Computed values

We ran DFT (LDA) on SrBaO₄ (Pmmm) (superlattice period 1 + 1) (remark: doubtful) and found that its hole effective mass m_h* harmonically averaged over directions is 0.869 m₀.

When 3R-AlCuO₂ ([11-20] axis strained uniaxially by +1.6%) is calculated with r²SCAN+D4, the strain energy E_s is 2.236 meV per atom and the uniaxial tensile stress (negative in compression) is 4.499 GPa.